{"compound": "NaCuTe", "space_group": "P4/nmm, #129", "system": "temperature: 600, doping: 20", "method": "r²SCAN", "PF(best axis)/PF(polycrystal) for hole doping": 1.49}
{"compound": "CsAuTe", "space_group": "Pmma, #51", "system": "temperature: 600, doping: 20", "method": "r²SCAN", "PF(best axis)/PF(polycrystal) for hole doping": 2.06}
{"compound": "KSnAs", "space_group": "P6₃mc, #186", "system": "temperature: 600, doping: 20", "method": "r²SCAN", "PF(best axis)/PF(polycrystal) for hole doping": 2.18}
{"compound": "NdZnAsO", "space_group": "P4/nmm, #129", "method": "r²SCAN", "PF(best axis)/PF(polycrystal) for hole doping": 1.47}